With HSEsol, we obtain for elemental silicon-III ((111) in-plane biaxial strain of +1%, no out-of-plane cell relaxation) an E(ε) − E(0) of 2.555 meV/atom and an average in-plane stress (tensile positive) of 2.347 GPa.